Calculated properties

r2SCAN gives Ho3Cu7Si4 in C2/m a density of 8.15 g/cm³, an energy above competing phases of 32 meV/atom and a states at Fermi level of 0.29 per eV per atom.

r2SCAN+rVV10 gives CrNbS5 in P2_1/m, monoclinic a density of 3.86 g/cm³, an energy above competing phases of 4 meV/atom, a cohesive energy of 4.63 eV/atom and a states at Fermi level of 0.25 per eV per atom.

r2SCAN+rVV10 predicts that pyrite-type palladium diantimonide has a density of 8.45 g/cm³, an energy above competing phases of -55 meV/atom, a cohesive energy of 3.67 eV/atom and a states at Fermi level of 0.29 per eV per atom. In the lab, it shows a density of 8.625 g/cm³ (pyrite, 298 K).

r2SCAN gives V2AlN in P6_3/mmc, hexagonal a density of 5.08 g/cm³, an energy above competing phases of 33 meV/atom, a cohesive energy of 5.33 eV/atom and a states at Fermi level of 0.50 per eV per atom.

r2SCAN+rVV10 gives AgAuI4 in C2/c a density of 6.69 g/cm³, an energy above competing phases of -15 meV/atom and a cohesive energy of 2.27 eV/atom.

r2SCAN+rVV10 predicts that Ag9GaSe6 in P2_13, cubic has a density of 7.36 g/cm³, an energy above competing phases of 0 meV/atom and a cohesive energy of 3.21 eV/atom.

r2SCAN gives Sr3Al3N5 in P-1, triclinic a density of 4.27 g/cm³, an energy above competing phases of -3 meV/atom and a cohesive energy of 4.94 eV/atom.

r2SCAN gives ZnGa2SnN4 in I-42m, tetragonal a density of 6.37 g/cm³, an energy above competing phases of 23 meV/atom and a cohesive energy of 4.04 eV/atom.

r2SCAN gives LaNi9Si2 in I41/amd a density of 8.13 g/cm³, an energy above competing phases of -29 meV/atom, a cohesive energy of 5.03 eV/atom and a states at Fermi level of 0.54 per eV per atom.

r2SCAN gives 6H-barium ruthenium trioxide in P6_3/mmc, hexagonal a density of 7.07 g/cm³, an energy above competing phases of -27 meV/atom, a cohesive energy of 5.42 eV/atom and a states at Fermi level of 0.24 per eV per atom.

r2SCAN+U gives clinopyroxene LiGe2VO6 a density of 4.49 g/cm³ and an energy above competing phases of -8 meV/atom.

r2SCAN+rVV10 predicts that Sb16Te3 in R-3m has a density of 6.50 g/cm³, an energy above competing phases of 2 meV/atom, a cohesive energy of 2.76 eV/atom and a states at Fermi level of 0.05 per eV per atom.

r2SCAN predicts that Ba3SrTa2O9 in P6_3/m, hexagonal has a density of 6.74 g/cm³, an energy above competing phases of -20 meV/atom and a cohesive energy of 6.57 eV/atom.

r2SCAN gives Ag16Cd7NiSi8O32 in C2, monoclinic a density of 6.53 g/cm³, an energy above competing phases of 74 meV/atom and a cohesive energy of 4.37 eV/atom.

r2SCAN gives MgSn2O5 in Cmcm, orthorhombic a density of 5.47 g/cm³, an energy above competing phases of 57 meV/atom and a cohesive energy of 4.87 eV/atom.

r2SCAN gives Gd2ZrO5 in C2/c, monoclinic a density of 7.17 g/cm³, an energy above competing phases of 64 meV/atom and a cohesive energy of 7.19 eV/atom.

r2SCAN+rVV10 gives Sc2HfS4 in Cmmm, orthorhombic a density of 4.83 g/cm³, an energy above competing phases of 11 meV/atom, a cohesive energy of 5.99 eV/atom and a states at Fermi level of 0.40 per eV per atom.

r2SCAN+rVV10 predicts that wurtzite gallium mononitride has a density of 6.13 g/cm³, an energy above competing phases of -670 meV/atom and a cohesive energy of 4.60 eV/atom. Measurements on it find a density of 6.1 g/cm³ (298 K) and a cohesive energy of 4.48 eV per atom (printed per chemical bond, four bonds per atom pair).

r2SCAN+rVV10 predicts that La2PbHO in I-4m2, tetragonal has a density of 7.61 g/cm³, an energy above competing phases of -30 meV/atom, a cohesive energy of 5.18 eV/atom and a states at Fermi level of 0.23 per eV per atom.

HSE06+D3 predicts that WSe7F48 in R-3, rhombohedral has a density of 3.32 g/cm³ and an energy above competing phases of 1 meV/atom.

r2SCAN+rVV10 gives BiSb2Te3 in P-3m1 a density of 6.92 g/cm³, an energy above competing phases of 8 meV/atom, a cohesive energy of 2.74 eV/atom and a states at Fermi level of 0.01 per eV per atom.

HSE06 gives Mn16FeCr7O32 in P-1 a density of 4.93 g/cm³ and an energy above competing phases of 11 meV/atom.

r2SCAN predicts that Mo24ZnSi7 in Im-3 has a density of 9.11 g/cm³, an energy above competing phases of -4 meV/atom, a cohesive energy of 5.59 eV/atom and a states at Fermi level of 0.44 per eV per atom.

r2SCAN predicts that NaTmW2O8 in P2/c has a density of 7.82 g/cm³ and an energy above competing phases of -23 meV/atom.